Crystal	Symmetry	System	Functional	Result
AlLiP3Ta	#40	-	PBEsol	ΔE_f -0.3 eV atom⁻¹
tetragonal WSi2	I4/mmm	-2% uniaxial strain along [001]	LDA (VWN)	electronic DOS in a window of about ±0.2 eV centered on the Fermi energy 0.079 states/eV per atom